DFT results

FrCaH3 (space group Pm-3m), at 300 K | r2SCAN | wavenumber below which modes carry 50% of the heat in a polycrystal with 100 nm grains: 134 cm⁻¹ | wavenumber below which modes carry 90% of the heat in a polycrystal with 100 nm grains: 169 cm⁻¹